WTe2 [C2/m, #12] / r2SCAN+rVV10 / heat of formation: -0.1 eV per atom; vs measured: WTe2 (Pmn21): formation enthalpy -38 kJ/mol (single crystal, 298.15 K, fluorine combustion calorimetry)